DFT results

We ran mBEEF on Pt₆Pd₂W (space group Immm, No. 71) (remark: doubtful: it includes the strain energy of another functional's geometry) and found that its mixing enthalpy with respect to I4/mmm WPt₈ and I4/mmm WPd₈ is -11.89 meV atom⁻¹.